Simulation summary

* Na2CdSnSe3S [P1]: DFT (r2SCAN) density 3.841 g/cm³, mean distance to the nearest neighbour 2.565 Å, lattice constant a 6.650 Å, lattice constant b 6.707 Å, lattice constant c 7.035 Å, mean distance from S to its 4 nearest neighbours 2.627 Å
* Ni2AuAl [P4/mmm]: hybrid DFT (HSE06) (remark: without LO-TO splitting) top optical phonon 269 cm⁻¹